1. C in Fd-3m, Ni on C's site, charge 0, spin 1, about C3v symmetry, nucleus: C with 4 C at 1.52 to 1.55 Å, 2.47 Å from the atom with the most spin, mean of 3 alike: PBEsol on HSE06 geometries isotropic ¹³C hyperfine coupling constant -4.51 MHz, b(¹³C) (where A∥ = a + 2b) 0.62 MHz, Voronoi atomic spin population ρ 0.000 electrons
2. α-quartz SiO₂(101̄0) with 7.6 × 10¹⁴ vicinal silanols cm⁻², etch step (*O)2SiF2 + HF(g) → (*O)SiF3 + *OH (HF breaking the Si-O back bond; once the site has reacted with 1 HF), 1.31 nm² slab model: transition-state theory on rev-vdW-DF2//r2SCAN+rVV10 (remark: r2SCAN+rVV10 missed its lab check on barriers) log₁₀ of the barrier-crossing rate (s⁻¹ per free site) from the gas phase at 250 °C and 1 Torr -5.0, log₁₀ of the barrier-crossing rate (s⁻¹ per free site) from the gas phase at 600 °C and 1 Torr -2.0, decadic logarithm of the barrier-crossing rate constant in s⁻¹ from the adsorbed state at 25 °C -11.9, decadic logarithm of the barrier-crossing rate constant in s⁻¹ from the adsorbed state at 250 °C -1.5, decadic logarithm of the barrier-crossing rate constant in s⁻¹ from the adsorbed state at 600 °C 4.1
3. monoclinic Ga₂O₃, defect pair of a lithium atom occupying a gallium lattice site and a zirconium atom occupying a gallium lattice site (Li_Ga–Zr_Ga), charge +1, spin 1, on the Ga site with 4 O at a mean 1.84 Å and the Ga site with 6 O at a mean 2.00 Å, about C1 symmetry, nucleus: Ga with 4 O at 1.81 to 1.89 Å, 3.54 Å from the atom with the most spin: DD-PBE0 on HSE06 geometries Voronoi atomic spin population ρ -0.006 electrons
4. conversion of adsorbed HCHO to adsorbed HCO plus adsorbed hydrogen on Ru(0001) covered beforehand by 1.3 DMBD per nm², 1.59 nm² cell, dmbd: 2,3-dimethylbutadiene: rev-vdW-DF2 (remark: this method missed its lab check on clean surfaces' barriers; any barrier to entering the layer is left out) apparent activation barrier, referenced to the gas-phase reactant -1.31 eV